DFT results

1. Sr2AlGaGe2 (Pmm2, #25): SevenNet-l3i5 (machine-learned potential) mixing energy relative to SrAlGe and SrGaGe in the P-6m2 structure -1.158 meV/atom
2. Sr4Al3GaGe4 (P-6m2): SevenNet-l3i5 (machine-learned potential) (remark: doubtful: the cell and its end members may not have kept one structure) mixing energy relative to SrAlGe and SrGaGe in the P-6m2 structure -1.026 meV/atom